H interstitial in amorphous In-Hf-Zn-O (In:Hf:Zn = 3:1:2), S4 (145-atom structural model) by HSE06 (relaxed in HSE06) (remark: a learned potential made the glass; the activation energy is too high, to judge by measurements on In-Ga-Zn oxides) → percolation threshold energy for long-range hopping above the most stable site, charge state +1 1.26 eV
interstitial H in amorphous In-W-Zn oxide (In:W:Zn = 3:1:2), mean over samples by HSE06 (remark: a learned potential made the glass; the activation energy is too high, to judge by measurements on In-Ga-Zn oxides) → percolation threshold energy for long-range hopping above the most stable site, charge state +1 1.27 eV